First-principles data

Sn_ad on free-standing ML GaS was studied in HSE06 (remark: such sites, shapes and spins missed their lab check), where its h_Sn above the outer atomic plane (q = +1) equals 2.10 Å, its Bader net charge on tin in charge state +1 equals 0.72 e, its N_↑ − N_↓ (q = 0) equals 2 μB, its d_min(Sn–S) in charge state 0 equals 2.69 Å, its h_Sn above the outer atomic plane (q = 0) equals 2.64 Å and its Bader net charge on tin in charge state 0 equals 0.12 e.